Calculated properties

Crystal, Case, Method, Remark, Total electron-impact ionization cross section at the peak [Å²], Electron energy at the peak of the ionisation cross section [eV]
gaseous MoOF4, name: tetrafluorooxomolybdenum, binary-encounter-Bethe (BEB) theory on Hartree-Fock orbitals with an ωB97M-V threshold, not checked against measurements; Hartree-Fock's electronic state may differ from DFT's, 8.06, 123
gaseous AsO2Br, name: bromodioxoarsenic, binary-encounter-Bethe (BEB) theory on Hartree-Fock orbitals with an ωB97M-V threshold, not checked against measurements, 8.62, 82
gaseous SnF4(NMe3), name: tetrafluoro(trimethylamine)tin, binary-encounter-Bethe (BEB) theory on Hartree-Fock orbitals with an ωB97M-V threshold, not checked against measurements, 15.4, 98
gaseous InCl3(NMe3), name: trichloro(trimethylamine)indium, binary-encounter-Bethe (BEB) theory on Hartree-Fock orbitals with an ωB97M-V threshold, not checked against measurements, 22.6, 76
gaseous CClBr2I, name: dibromochloroiodomethane, binary-encounter-Bethe (BEB) theory on Hartree-Fock orbitals with an ωB97M-V threshold, not checked against measurements, 17.2, 64
gaseous TaF, name: tantalum monofluoride, binary-encounter-Bethe (BEB) theory on Hartree-Fock orbitals with an ωB97M-V threshold, not checked against measurements; its ionization threshold is unsure; Hartree-Fock's electronic state may differ from DFT's, 6.29, 65
gaseous ZnCl2(C2H4), name: dichloro(ethylene)zinc, binary-encounter-Bethe (BEB) theory on Hartree-Fock orbitals with an ωB97M-V threshold, not checked against measurements, 13.5, 75
gaseous Al(OEt), name: ethoxoaluminium, binary-encounter-Bethe (BEB) theory on Hartree-Fock orbitals with an ωB97M-V threshold, not checked against measurements, 9.99, 70
gaseous Mo(MeCp)2, name: bis(methylcyclopentadienyl)molybdenum, binary-encounter-Bethe (BEB) theory on Hartree-Fock orbitals with an ωB97M-V threshold, not checked against measurements; Hartree-Fock's electronic state may differ from DFT's, 32.8, 72
gaseous InFBr2, name: dibromofluoroindium, binary-encounter-Bethe (BEB) theory on Hartree-Fock orbitals with an ωB97M-V threshold, not checked against measurements, 11.5, 75
gaseous SiH2(OH2), name: aquadihydridosilicon, binary-encounter-Bethe (BEB) theory on Hartree-Fock orbitals with an ωB97M-V threshold, not checked against measurements, 7.26, 59
gaseous SiH2(NsBu2), name: (di-sec-butylamido)dihydridosilicon, binary-encounter-Bethe (BEB) theory on Hartree-Fock orbitals with an ωB97M-V threshold, not checked against measurements, 26.8, 74
gaseous ReBr4, name: rhenium tetrabromide, binary-encounter-Bethe (BEB) theory on Hartree-Fock orbitals with an ωB97M-V threshold, not checked against measurements; Hartree-Fock's electronic state may differ from DFT's, 19.1, 66
gaseous HfCl4(CO), name: carbonyltetrachlorohafnium, binary-encounter-Bethe (BEB) theory on Hartree-Fock orbitals with an ωB97M-V threshold, not checked against measurements; Hartree-Fock's electronic state may differ from DFT's, 17.7, 76
gaseous Rh(EtCp)(C2H4)2, name: (ethylcyclopentadienyl)bis(ethylene)rhodium, binary-encounter-Bethe (BEB) theory on Hartree-Fock orbitals with an ωB97M-V threshold, not checked against measurements; Hartree-Fock's electronic state may differ from DFT's, 31.8, 75
gaseous SnH2(AsH3), name: (arsine)dihydridotin, binary-encounter-Bethe (BEB) theory on Hartree-Fock orbitals with an ωB97M-V threshold, not checked against measurements, 10.9, 52